VClBr₃ (Pmn2₁, #31), at 2 GPa by r2SCAN+D3(BJ) → lattice parameter a 7.434 angstrom, unit-cell edge length b 6.227 angstrom, lattice constant c 6.051 angstrom, theoretical density 3.867 g cm⁻³, mean nearest-neighbour distance 2.215 angstrom, shortest V nearest-neighbour distance 2.133 angstrom